With PBE+rVV10L, we obtain for a (100)-oriented slab of SnSi (thickness of about 11 Å, with substitution of the outermost Si by Ge) (remark: doubtful) a density of states within about 0.2 eV of the Fermi energy of 0.387 states/eV per atom. Calculations on the (100) surface plane of ε-Ti₂N (d_slab = 12.4 Å) with GGA-PBE yield a vacuum work function of 3.28 eV. Calculations on a neutral tantalum vacancy (VTa) in TaNbCN (R3m, No. 160) (28-atom host supercell) with GGA-PBE yield a density of states within about 0.4 eV of the Fermi energy of 0.324 states/eV per atom. Calculations on an ultrathin sheet of WSeTe (P3̄m1, No. 164) (thickness of 2 layers) with PBE+D3(BJ) yield a VBM depth below vacuum of 4.07 eV.